Compound  Space group  System  Method  Remark  Result
Al2Cu  Pmmm  -  GGA-PBEsol  -  D(E) averaged from about 0.2 eV below to about 0.2 eV above EF 0.302 states/eV per atom
CaCo2As2  -  (101) film, about 11 Å thick (on the ordered crystal's own axes), with P for the outermost As  rVV10  -  D(E) averaged from about 0.2 eV below to about 0.2 eV above EF 0.647 states/eV per atom; spin polarization ratio near the Fermi energy 9.07 %; largest local magnetic moment (spin contribution) 0.286 Bohr magnetons
hcp Fe  P63/mmc  (0001) surface, 3.8 Å film  LDA  doubtful  D(E) averaged from about 0.2 eV below to about 0.2 eV above EF 1.820 states/eV per atom
Al2CS  R-3m  (11-20) surface, 8.0 Å film  PBE+D4  doubtful  D(E) averaged from about 0.2 eV below to about 0.2 eV above EF 0.068 states/eV per atom
TlSbPBr  R3m  -  LDA  -  D(E) averaged from about 0.2 eV below to about 0.2 eV above EF 0.138 states/eV per atom
SrCuO2  Cmcm  -  GGA-PBE  -  D(E) averaged from about 0.2 eV below to about 0.2 eV above EF 0.177 states/eV per atom
NbSi2C3(11-20) slab  P3m1  4.7-Å-thick slab  r²SCAN  -  D(E) averaged from about 0.2 eV below to about 0.2 eV above EF 0.215 states/eV per atom
PdPtSbI(11-20) slab  P3m1  4.2-Å-thick slab  r²SCAN+SOC  -  D(E) averaged from about 0.2 eV below to about 0.2 eV above EF 0.618 states/eV per atom